Computed values

Within r2SCAN, for its lowest face, intermetallic FePd5 (Cmmm, #65) is found to have a surface energy γ of 1.58 J/m2 and a Φ of 4.97 eV.